crystal	symmetry	system	functional	result
C28H10F8S4	No. 14	-	rVV10	calculated minimum vertical band gap 1.632 eV
GeSi2	No. 164	+1.2% biaxial strain in the (0001) plane	PBEsol	E(ε) − E(0) 3.864 meV per atom; half-trace of the in-plane stress tensor (compression negative) 2.434 GPa